* O-covered Ir(111) (0.25 ML, fcc sites, 2×2), surface Ir atom (bonded to 9 Ir, and to C of the adsorbate; 1.2 Å below the adsorbate-free surface's top heavy atom) beside intact adsorbed HCHO, adsorbed at an areal density of 0.98/nm²: r2SCAN on r2SCAN+rVV10 geometries (remark: at best metastable, as a reacted form is lower) ground-state partial charge on Ir from Bader analysis 0.04 e, Bader charge of Ir with the core hole (hole charge included) -0.13 e
* cubic tungsten (W) (Pm-3n), Ir diffusion by exchange with a vacancy, substitutional on the W site, paired with V_W: r²SCAN Bader atomic charge of iridium in the transition-state configuration -1.33 e, magnetic moment of Ir at the transition state 0 μ_B, V_rel (saddle point) -7.6 Å^3, d_min(Ir-W) at the TS 2.52 Å